Calculations on HfGeSi₄N₈ (Pm, monoclinic) with PBE yield a hole conductivity effective mass (directional harmonic mean) of 1.317 m₀. With PBE, we obtain for HfGeSiN₄ (P2₁/m, monoclinic) (remark: doubtful) a hole conductivity effective mass (directional harmonic mean) of 1.576 m₀. Calculations on La₂AgCuSe₄ (Pma2, orthorhombic) with PBEsol yield a hole conductivity effective mass (directional harmonic mean) of 0.760 m₀. With PBEsol, we obtain for Ga4Al2P3Sb2As (Cm) a hole conductivity effective mass (directional harmonic mean) of 0.140 m₀. With PBE+D3(BJ), we obtain for Sn₃S₅Se (Cm, monoclinic) (remark: doubtful) a hole conductivity effective mass (directional harmonic mean) of 0.807 m₀. Calculations on a freestanding sheet of 1T-SnSe₂ (P3̄m1, trigonal) (2 layers) with PBE+D3(BJ) yield a hole conductivity effective mass (directional harmonic mean) of 0.316 m₀. Calculations on Bi2SSeTe (R3m) with RPBE+D3 yield a hole conductivity effective mass (directional harmonic mean) of 0.308 m₀. Calculations on Hf2ZrSi3N8 (P1) with PBE yield a hole conductivity effective mass (directional harmonic mean) of 1.469 m₀. Calculations on Ag₂SbPS₆ (Cm, monoclinic) with MS2 yield a hole conductivity effective mass (directional harmonic mean) of 1.761 m₀. With PBE, we obtain for Y4TaSbNb2O16 (C2) (remark: doubtful) a hole conductivity effective mass (directional harmonic mean) of 4.001 m₀. Calculations on CdInGaSe4 (P222) with PBEsol yield a hole conductivity effective mass (directional harmonic mean) of 0.253 m₀, a Voigt–Reuss–Hill shear modulus of 17.28 GPa, an isotropic Young's modulus in the Voigt–Reuss–Hill (VRH) scheme of 44.90 GPa, a max. Γ phonon freq. (computed cell) of 249.8 cm-1, an energy of mixing ΔE_mix (reference states: CdIn₂Se₄ and CdGa₂Se₄, both in space group P4̄2m) of -1.182 meV atom⁻¹ and a Poisson's ratio (Hill) of 0.299. With RPBE, we obtain for Mg6Al2ScGaO12 (Pm) (remark: doubtful) a hole conductivity effective mass (directional harmonic mean) of 3.422 m₀.